Computed values

| Compound | Symmetry | System | Theory | Remark | Result |
|---|---|---|---|---|---|
| monoclinic ZrO2 | - | In_i migration, path: the lowest for long-range travel within one plane, charge +3 | DFT-r2SCAN | not checked against measurements | migration barrier 2.18 eV |
| Rh adatom on fcc Rh(331) | - | non-reconstructed surface | RPBE | the same calculation in r2SCAN missed its lab check | Em (∥ [-110]) 0.60 eV; diffusion activation energy (formation + migration) along [-110] 1.06 eV |
| C54 TiSi2 | Fddd | F migration by the interstitial mechanism, path: the lowest for long-range travel along one line | RPBE | not checked against measurements | migration barrier 0.24 eV |
| diamond-cubic Ge | Fd-3m | tellurium–vacancy pair moving on the germanium sublattice, path: the lowest for long-range travel, charge -2 | DFT-r2SCAN | - | migration barrier 1.34 eV |
| NiAl | Pm-3m | vacancy-mediated migration of copper, Ni-site substitutional–vacancy pair, vacancy also on the Ni site | optB86b-vdW on r²SCAN geometries | not checked against measurements; an upper bound; activation energies built on it missed their lab check | 3D migration barrier 2.54 eV; peak energy of the highest impurity–vacancy exchange step, measured from the most strongly bound impurity–vacancy pair 1.79 eV |
| Rh2Si | Pnma | silicon-site vacancy | RPBE | the same calculation in r2SCAN missed its lab check on diffusion in compounds | a-axis diffusion barrier 2.44 eV; diffusion activation energy Q along the a axis, defect formation plus migration, stoichiometric composition at 300 °C 3.79 eV |
| Pt adatom on Al-terminated fluorite PtAl2(111) | - | most stable termination, unreconstructed | DFT-PBEsol | the same calculation in r2SCAN missed its lab check on pure metals' adatoms; a lower form of the defect may exist | migration barrier 1.79 eV; effective diffusion barrier, formation energy plus migration barrier, stoichiometric crystal at 300 °C 3.04 eV |
| rock-salt ZrN | Fm-3m | O migration by the interstitial mechanism, path: the lowest for long-range travel | RPBE | not checked against measurements | migration barrier 2.17 eV; pressure derivative of the migration barrier, dE_m/dP 3.5 Å3; dE_m/dε for in-plane biaxial strain, (001) plane (ε > 0 in tension, min. over orientations) -396 meV/%; strain derivative of the migration barrier for biaxial strain in the (001) plane (tensile positive), maximum over orientations 77 meV/%; min. dE_m/dε over orientations (uniaxial stress ∥ [100], tensile ε > 0) -163 meV/%; largest (most positive) strain coefficient of the migration energy among orientations, under uniaxial tension along [100] 226 meV/% |
| diffusion of the Ru vacancy along the Σ9 (221)[1-10] symmetric tilt grain boundary in CsCl-type RuAl | - | - | DFT-PBEsol | not checked against measurements | activation energy for migration along [1-10] 1.81 eV; activation energy for migration along [11-4] 2.91 eV; migration barrier along the easiest direction, referenced to bulk -0.38 eV; migration barrier in the easiest direction minus the bulk's, plus the segregation energy -1.25 eV |
| Al3Ir | P63/mmc | native iridium interstitial | RPBE | the same calculation in r2SCAN missed its lab check on diffusion in compounds; a lower path may exist; may depend on the cell's size; may not be converged with the cell's size; the crystal distorts easily, so it may depend on the cell | in-plane migration energy Em (⊥ c) 1.14 eV; migration barrier along c 2.07 eV; diffusion barrier along [001] with the lowest metastable state along the pathway as the energy zero 1.54 eV |
| TiAlN2 | I41/amd | vacancy-mediated migration of cobalt, ordered alloy, substitutional on the N site, paired with a N vacancy | PBEsol on r²SCAN geometries | not checked against measurements; a lower path may be missing; activation energies built on it missed their lab check | 3D migration barrier 3.27 eV; peak energy of the highest impurity–vacancy exchange step, measured from the most strongly bound impurity–vacancy pair 0.76 eV |
| diffusion of the Al vacancy along the coincidence interface of RhAl(110) with O-terminated α-quartz SiO2(0001) | - | matched at 10:6 surface cells, rotated by 0°, SiO2 strained by 0.9% and -1.1% | RPBE | the same calculation in r2SCAN missed its lab check; an idealized interface; metastable, as the host can rebuild around the defect | activation energy for migration along [001] 1.55 eV; activation energy for migration along [1-10] 2.02 eV; migration barrier along the easiest direction, referenced to bulk -0.41 eV; migration barrier in the easiest direction minus the bulk's, plus the segregation energy 0.67 eV |
| diamond (C) | - | Au_i migration, path: the lowest for long-range travel, charge +1 | DFT-HSE06 | - | migration barrier 5.21 eV |
| ZrB2 | P6/mmm | Mo migration by the vacancy mechanism, on Zr's site, paired with a vacancy of Zr | optB86b-vdW on r²SCAN geometries | not checked against measurements; activation energies built on it missed their lab check | Em in the (001) plane 6.43 eV; upper-bound activation energy for migration in three dimensions 8.40 eV; peak energy of the highest impurity–vacancy exchange step, measured from the most strongly bound impurity–vacancy pair 6.43 eV |
| the Al vacancy on Al/Cu-terminated D513 Cu2Al3(10-10) | - | ideal cut, lowest-energy termination | DFT-PBEsol | the same calculation in r2SCAN missed its lab check on pure metals' adatoms; its lowest form is Cu vacancy plus Cu on Al's site; a lower form of the defect may exist; this ideal face wouldn't be stable in equilibrium | Em (∥ [010]) 1.25 eV; Ea of diffusion ∥ [010], formation energy included, stoichiometric crystal at 300 °C 1.59 eV; migration barrier along [010] relative to the lowest metastable state on the path 0.58 eV; hopping barrier across [010] 2.10 eV; Q⊥ (E_f + Em) for diffusion perpendicular to [010], stoichiometric crystal at 300 °C 2.44 eV; saddle-point energy for migration across [010] relative to the path's lowest metastable state 1.43 eV |
| Co adatom on Si-terminated fluorite CoSi2(311) | - | most stable termination, unreconstructed | DFT-PBEsol | the same calculation in r2SCAN missed its lab check on pure metals' adatoms; its lowest form is Si vacancy plus Si adatom plus Co adatom; a lower path may exist; this ideal face wouldn't be stable in equilibrium | hopping barrier across [0-11] 2.59 eV; Q⊥ (E_f + Em) for diffusion perpendicular to [0-11], stoichiometric crystal at 300 °C 3.17 eV; transition-state energy relative to the unreconstructed defect for migration perpendicular to [0-11] 2.58 eV |